Calculated properties

| crystal | space group | system | theory | remark | result | measured |
|---|---|---|---|---|---|---|
| CdBiAs | P3m1 | - | r2SCAN+rVV10 | - | bulk modulus 50 GPa | - |
| Cs₂PrF₅ | #62 | - | DFT-HSE06 | 4f levels left out | computed least direct gap 8.68 eV | - |
| Ca<sub>3</sub>V<sub>2</sub>O<sub>7</sub> | Cmc2<sub>1</sub> | - | HSE06, on the structure from r2SCAN+U | - | electronic permittivity 4.98 | - |
| BiIn<sub>2</sub>AsS<sub>6</sub> | P2<sub>1</sub> | - | r2SCAN+rVV10 | - | net moment 0.0 μB per atom | - |
| Ba<sub>7</sub>Mn<sub>6</sub>O<sub>19</sub> | C2/m | - | DFT-HSE06 | - | computed band gap 3.6 eV | - |
| LaFeNi<sub>8</sub>Ge<sub>4</sub> | I4/mcm | - | DFT-r2SCAN | - | mean energy of a set of vacancies 0.98 eV | - |
| YSBr | Pmmn | - | optB86b-vdW | - | net moment 0.0 μB per atom | - |
| MgCr<sub>2</sub>S<sub>4</sub> (magnesium thiochromite) | Fd-3m | neutral V<sub>Cr</sub> defect | DFT-r2SCAN | - | change of the net moment by a vacancy -6 μB | - |
| Ti5Al11 | I-4m2 | - | DFT-r2SCAN | - | volume 16 Å³ per atom | - |
| BaSr2Ca2F10 | R-3m | - | r2SCAN+U, scaled to measurement | - | energy of Mn²⁺'s emission from r2SCAN+U 2.40 eV | - |
| RbPrB<sub>12</sub>O | Imm2 | non-spin-polarized | DFT-r2SCAN | - | energy of formation -0.5 eV per atom | - |
| Bi<sub>3</sub>FeO<sub>6</sub> | Cmc2<sub>1</sub> | - | r2SCAN+U | - | largest atomic moment 3.71 μB; magnetisation 0.00 T; lead of parallel spins over the best other order -3 meV per magnetic atom | - |
| CaMg<sub>14</sub>FeO<sub>16</sub> | Pmmm | - | r2SCAN+U+rVV10 | - | bulk modulus 164 GPa | - |
| CrB-type niobium monoboride | Cmcm | - | DFT-r2SCAN | - | density 7.54 g/cm³; energy above competing phases -49 meV/atom; cohesive energy 7.14 eV/atom; states at Fermi level 0.23 per eV per atom | density 7.6 g/cm³ (Bf, orthorhombic) |
| Mn<sub>2</sub>Ni<sub>5</sub>Ge(0 0 1) slab | P4/mmm | - | DFT-r2SCAN | - | surface energy 1.9 J/m² | - |
| TlBa<sub>7</sub>(O<sub>2</sub>)<sub>8</sub> | Fmm2 | - | PBE0 | - | net moment 0.0 μB per atom | - |
| Hf4SiN3 | P63/mmc | interstitial O | DFT-r2SCAN | - | volume that one added O atom takes up 6.9 Å³; change of the cell's net moment with one O atom added 0.00 μB | - |
| Li2CuO2 | Immm | neutral O vacancy, O-rich | DFT-r2SCAN | - | defect formation energy 3.6 eV | - |
| Co2B | I4/mcm | - | r2SCAN+rVV10 | - | bulk modulus 287 GPa | - |
| Hf<sub>3</sub>Se<sub>4</sub>(3 1 0) slab | I4<sub>1</sub>32 | - | r2SCAN+rVV10 | - | work function 4.3 eV | - |
| MnCo<sub>5</sub>Ga<sub>4</sub> | C2/m | - | DFT-r2SCAN | - | net moment 0.0 μB per atom | - |
| double perovskite Ba2MgWO6 | Fm-3m | - | G0W0@r2SCAN, before the exciton | - | computed band gap by G0W0, before the exciton 4.87 eV | - |
| La<sub>10</sub>Sn<sub>4</sub>O<sub>3</sub> | I4/mmm | - | r2SCAN+rVV10 | - | computed band gap 0.0 eV | - |
| Be<sub>2</sub>GeSiN<sub>4</sub> | I-4 | - | DFT-HSE06 | - | computed band gap 4.7 eV | - |
| In<sub>2</sub>BiTe | P4/mmm | - | r2SCAN+rVV10 | - | bulk modulus 51 GPa | - |
| AgBi<sub>3</sub> | R-3m | - | r2SCAN+rVV10 | - | shear modulus 18 GPa; Young's modulus 49 GPa | - |
| AlHf<sub>6</sub>N<sub>3</sub> | P2<sub>1</sub>/m | - | DFT-r2SCAN | - | density 12.26 g/cm³; energy above competing phases 106 meV/atom; cohesive energy 6.84 eV/atom; states at Fermi level 0.45 per eV per atom | - |
| Zr<sub>5</sub>AlSn<sub>3</sub> | P6<sub>3</sub>/mcm | - | DFT-r2SCAN | - | shear modulus 73 GPa; Young's modulus 181 GPa | - |
| double perovskite MoFeCa₂O₆ | - | - | DFT-r2SCAN | - | shear modulus 84 GPa; Young's modulus 216 GPa | - |
| Ce2Ni5B4 | C2/m | (110) surface, no spin | RPBE | - | work function 3.4 eV | - |
| In2S3 | R-3c | - | DFT-HSE06 | - | computed least direct gap 1.62 eV | In2S3 (β, I41/amd): smallest direct gap 2.0 eV (300 K, optical) |
| Ag<sub>2</sub>HgSiSeS<sub>3</sub> | Cm | As<sub>S</sub> defect | the study of a defect in DD-RSH-CAM (with r2SCAN's lattice and size correction) | - | defect's donor level by DD-RSH-CAM, below the conduction-band bottom 1.32 eV; defect's acceptor level by DD-RSH-CAM, above the valence-band top 1.01 eV; defect's deepest level by DD-RSH-CAM, from the nearer band edge 0.69 eV | - |